First-principles data

[r²SCAN] FePd4Zn (space group P4/mmm): average Bader volume of Fe = 10.3 Å³, average Bader volume of Pd = 16.2 Å³, average Bader volume of Zn = 10.7 Å³